rock-salt MgO ((001) film clamped to the lattice of NbN, space group I4/mmm, pseudocubic axes a ≤ b) was studied in DFT (LDA) (remark: the same calculation in r2SCAN+rVV10 missed its lab check; r2SCAN+rVV10 missed a lab check of how strain shifts anatase's soft mode), where its soft-mode wavenumber along a equals 261 cm-1, its ω_soft (E ∥ b) equals 261 cm-1, its frequency of the soft mode polarized along c equals 511 cm-1, its Δε_soft/ε_ion along a equals 1, its relative contribution of the soft mode to the lattice dielectric constant along b equals 1 and its soft-mode dielectric strength normalised to the sum over all polar phonons (E ∥ c) equals 1.
Within DFT-PBEsol, rutile-type TiO₂ with 2 Ga and 2 Ta substituted on the Ti sublattice per 8-formula-unit cell (lowest arrangement found, stress-free, space group Cm, the ideal rutile cell's axes a ≤ b) (remark: the same calculation in r2SCAN+rVV10 missed its lab check; functionals disagree on whether it's polar; the cell is polar, so this may be a frozen ferroelectric's response; undoped rutile TiO2 comes out much too soft) is found to have a soft-mode wavenumber along a of 42 cm-1, an ω_soft (E ∥ b) of 42 cm-1, a frequency of the soft mode polarized along c of 108 cm-1, a Δε_soft/ε_ion along a of 0.65, a relative contribution of the soft mode to the lattice dielectric constant along b of 0.65 and a soft-mode dielectric strength normalised to the sum over all polar phonons (E ∥ c) of 0.35.